First-principles data

Mg<sub>2</sub>SeTe (space group R3m), (11-20) face, thickness t = 6.6 Å; r²SCAN; ionization energy: 5.93 eV
Sr2MnS2F2 (space group P-4m2), Fe substituting for Mn, 1 in 4; GW (G0W0 from r2SCAN); calculated widest gap near the Fermi level: 1.856 eV; calculated gap between filled and empty levels: 1.783 eV
Ga<sub>5</sub>AlPSb<sub>5</sub> (space group P1); HSE; calculated widest gap near the Fermi level: 0.302 eV; calculated gap between filled and empty levels: 0.302 eV
Mg<sub>2</sub>HfZr<sub>3</sub>N<sub>6</sub> (space group C2/m), (010) face, thickness t = 14.3 Å; SevenNet-0 (machine-learned potential); surface energy: 1.64 J/m²
CaYPt<sub>4</sub>In<sub>2</sub> (space group P-6m2); r²SCAN; formation energy: -0.95 eV per atom
AgSe<sub>2</sub>O<sub>5</sub> (space group P-1), neutral Cu interstitial, 32-atom supercell, elemental reference states; HSE06+D3(BJ) (remark: doubtful: it includes the strain energy of another functional's geometry); formation energy: -1.79 eV
Sc5PtAu4 (space group P4/mmm), (101) surface, 13.2 Å film; r²SCAN; work function: 3.53 eV
Zr2WGe2 (space group P4/mbm), (100) surface, 6.8 Å film; r2SCAN+SOC; calculated band gap: 0.00 eV
CoPtNi<sub>5</sub> (space group R3m), (11-20) face, thickness t = 3.8 Å; r²SCAN; work function: 4.54 eV
Pt<sub>3</sub>In<sub>2</sub> (space group P6<sub>3</sub>/mmc), substitutional Ag on the In site (site 2 of 3), 1/16 substitution; r²SCAN; density of states within about 0.4 eV of the Fermi level: 0.333 states/eV per atom
InGaSTe (space group P-6m2), Bi substituting for Te, 1 in 8; r2SCAN+D3(BJ) (remark: doubtful: the moment doesn't fit the electron count, so bands are partly filled on this k-mesh); net spin moment of the cell: 0.652 μB; largest spin moment on one atom: 0.219 μB
K<sub>4</sub>AgAuP<sub>2</sub> (space group C2/m), neutral vacant P site, 32-atom supercell, elemental reference states; optB86b-vdW (remark: doubtful: it includes the strain energy of another functional's geometry); formation energy: 2.85 eV
Ru3Co2NiCu2 (space group C222), Pt substituting for Co (site 2 of 2), 1 in 8; r²SCAN; lattice constant a: 5.206 Å; lattice constant b: 7.304 Å; lattice constant c: 5.194 Å; mean distance from the doped site to its 12 nearest neighbours: 2.644 Å; change in volume per atom: 1.247 %
LuCuZnAs2 (space group P3m1), neutral Zn vacancy, 30-atom cell, from the pure elements; r²SCAN; formation energy: 0.86 eV
altaite (PbTe), substitutional Zn on the Pb site, 1/16 substitution; r²SCAN (remark: doubtful: a label or description may not fit the structure that was computed); mean distance from the doped site to its 6 nearest neighbours: 3.192 Å
In<sub>5</sub>GaP<sub>6</sub> (space group C2), (100) face, thickness t = 18.5 Å; r²SCAN; surface energy: 0.73 J/m²
LaRh2P2 (space group I4/mmm), (100) surface, 6.2 Å film; r²SCAN; density of states within about 0.2 eV of the Fermi level: 0.743 states/eV per atom
TiNb<sub>2</sub>Ge<sub>2</sub> (space group P4/mbm); r2SCAN+rVV10 (remark: doubtful: it includes the strain energy of another functional's geometry); formation energy: -0.65 eV per atom
BaTiV2O8 (space group P-3m1); GGA-PBEsol; shear modulus (Hill average): 33.64 GPa; Young's modulus (Hill average): 87.93 GPa; elastic constant C11: 149.2 GPa; elastic constant C12: 76.11 GPa; elastic constant C13: 39.43 GPa
Ag<sub>7</sub>Sn (space group Fm-3m), substitutional Ge on the Sn site, 1/4 substitution; rev-vdW-DF2 (remark: doubtful: it includes the strain energy of another functional's geometry); substitution energy: 0.17 eV
Ca<sub>2</sub>In<sub>2</sub>S<sub>5</sub> (space group P-3m1), sheet, thickness 1 layer; r2SCAN+D3(BJ); electron affinity: 4.50 eV
NbMoSSe<sub>3</sub> (space group Pmm2), substitutional P on the S site, 1/4 substitution; HISS; density of states within about 0.4 eV of the Fermi level: 0.282 states/eV per atom
In2Si2O7 (space group C2/m), Zn substituting for In, 1 in 6; GGA-PBEsol (remark: doubtful: the moment doesn't fit the electron count, so bands are partly filled on this k-mesh); calculated widest gap near the Fermi level: 2.917 eV; calculated gap between filled and empty levels: 0.000 eV
Y<sub>3</sub>SeS<sub>2</sub> (space group P-3m1), neutral vacant Y site (next to 3 S and 3 Se), 24-atom supercell, elemental reference states; GGA-PBEsol (remark: doubtful); formation energy: 1.20 eV